Calculated properties

Calculations on A15 trimolybdenum silicide with r2SCAN meta-GGA yield an elongation of the equilibrium morphology of 1, an ECS flatness of 1, a Wulff area ratio A_{hkl}/A_total for the dominant form of 45.7 %, a ⟨γ⟩_Wulff of 2.81 J/m², an E_form (5 nm NP) of -0.016 eV/atom and a sphericity of the Wulff shape of 0.98.
With r2SCAN meta-GGA, we obtain for monoclinic Pd5Ge2 in C2/c, #15 a net spin moment of 0.00 μB/atom.
Calculations on Ce3FeC3 in P63/m with r2SCAN meta-GGA yield an incompressibility of 94 GPa.
With r2SCAN meta-GGA, we obtain for the chlorine interstitial in pyrochlore gadolinium ruthenate (remark: with one O atom pushed out of its site, with the framework broken) a Cl binding energy (one added atom) of -3.84 eV.
Calculations on Mg5SeS4 in I4/mmm with HSE06 hybrid DFT yield a calculated direct band gap of 3.67 eV, a ρ of 3.01 g cm⁻³ and an E_hull (compound itself excluded from the hull) of 14 meV/atom.
Calculations on rhombohedral CuGeAsTe in R3m, #160 with HSE06+D3 yield a calculated band-gap energy of 0.00 eV.
Calculations on an orthorhombic La2ZnO4(101) slab in Pnma, #62 with r2SCAN+D4 yield a surface energy per unit area of 0.80 J/m².
Calculations on monoclinic C2SO4F4 in P21/c, #14 with a fit to the RPA's screening (on r2SCAN's bands) yield a screening wavenumber of 1.40 Å⁻¹.
Calculations on the (100) surface of monoclinic Ni2V2O7 (nickel pyrovanadate) in P21/c, #14 with r2SCAN meta-GGA yield a surface energy per unit area of 0.85 J/m².
With the study of doping limits (r2SCAN+rVV10, against HSE06's band edges), we obtain for tetragonal Cu4HfTe4 in I-42m, #121 an n-type doping limit (E_CBM − E_F) of 1.12 eV and a p-type doping limit relative to the valence band maximum of 0.01 eV.
With HSE06 hybrid DFT, we obtain for ZnAl2Te4 in I-42m a calculated band-gap energy of 2.20 eV.
With HSE06 hybrid DFT, we obtain for beta-silver gallium oxide (remark: the crystal is unstable) an O2 release energy of 0.27 eV per molecule.
With r2SCAN meta-GGA, we obtain for a neutral O vacancy in AlRu2O6 in P321 (O-rich) a defect formation enthalpy ΔH_f of 3.77 eV.
Calculations on chalcopyrite ZnSnP2 in I-42d with r2SCAN's bands and phonons, by Fröhlich's formula yield a larger of the electron and hole Fröhlich coupling constants, using r2SCAN phonons of 0.2.
With r2SCAN+rVV10, we obtain for the (11-20) surface of BaGeSi3O9 in P-6c2 a semilocal EA of 3.69 eV and a semi-local DFT ionization potential (IP) of 8.49 eV.
Calculations on a rhombohedral RuSi15N32(40-41) slab in R-3, #148 with r2SCAN meta-GGA yield a surface energy per unit area of 3.48 J/m².